DFT results

When ThPt2 in Fd-3m is calculated with r2SCAN meta-GGA, the net magnetic moment is 0.00 μB per atom.
We ran r2SCAN meta-GGA on YAuSi in P6_3/mmc and found that its net magnetic moment is 0.00 μB per atom.
We ran r2SCAN meta-GGA on RbCuH2 in P4/mmm and found that its net magnetic moment is 0.00 μB per atom.
We ran r2SCAN meta-GGA on LaPd3 in P63/mmc and found that its net magnetic moment is 0.00 μB per atom.